First-principles data

Experiment gives undoped BAs (F-43m) a band gap of 1.8 eV (approximate value). According to DFT (r2SCAN), substitutional Si on the B site in zinc-blende BAs (1 in 27) has a calculated largest gap near EF of 1.308 eV and a calculated HOMO-LUMO gap of 0.000 eV.

At the DFT-PBE level, C2 Hf1 Zr1 in R-3m shows an a-axis lattice constant of 3.309 Å and a c-axis length of 16.21 Å.

At the hybrid DFT (HSE06) level, the (11-20) surface of GaAlN2 in R3m (7.8 Å film) shows an ionisation energy of 6.3 eV.

According to PBE+D3(BJ), a freestanding sheet of Te2 Zr1 in P-3m1 (1 layer) has a work function Φ of 4.8 eV.